Formula & Symmetry & Case & Method & Calculated electronic band gap [eV] \\
\hline
Al$_2$SSe & - & two-dimensional structure, on the lattice of Ga2SeS & GLLB-SC & 3.49 \\
As$_2$O$_6$Se & Ccce & - & HSE12s & 2.67 \\
HfPSbZr & P$\bar{6}$m2 & on the lattice of HfZrAsP & HISS & 0.00 \\
AgCu$_3$Si$_2$Te$_8$Zn$_2$ & C2 & - & GLLB-SC & 0.75 \\